Calculated properties

formula  space group  functional  remark  isotropic shear modulus μ (Hill approximation) [GPa]  E_Hill [GPa]  Poisson's ratio (Voigt–Reuss–Hill average)  polycrystalline P-wave velocity [km/s]  polycrystalline transverse sound velocity [km/s]  Debye characteristic temperature from elastic data [K]
AlSbSSe3  P1  MACE-MPA-0+D3(BJ) (machine-learned potential)  doubtful: it relaxed to a cell whose proportions differ from the given one's by over 8%  12.81  32.32  0.261  3.009  1.711  190.1